Computed values

Al1 Co1 Ir2 [#156] was studied in mBEEF, where its calculated band-gap energy equals 0.00 eV.